First-principles data

| Compound | Space group | Case | Functional | Calculated band-gap energy [eV] |
|---|---|---|---|---|
| Y3CoTe | P21/m | (110) surface, 13.8 Å film | vdW-DF2 | 0.0 |
| CaPd2Sn | P63/mmc | - | HSE12 | 0.0 |
| Cu3AgNb4O12 | P1, no. 1 | - | DFT-HSE06 | 1.8 |
| V3CoNi2 | P4/mmm | (110) surface, 5.3 Å film | DFT-HSE06 | 0.0 |
| Zn2GeTe4 (101) surface | I-42m, no. 121 | 10.6 Å slab | DFT-HSE06 | 1.8 |
| ordered LaSi0.125Ge0.875 | Cm, no. 8 | - | DFT-HSE06 | 0.0 |
| ordered Ta2W0.5Mo0.5 | - | (110) film, ~9 Å thick, outermost W replaced by Cr | DFT-PBEsol | 0.0 |
| Y3Pt2AuZn3 (10-10) surface | P-62m, no. 189 | 18.9 Å slab | r²SCAN+SOC | 0.0 |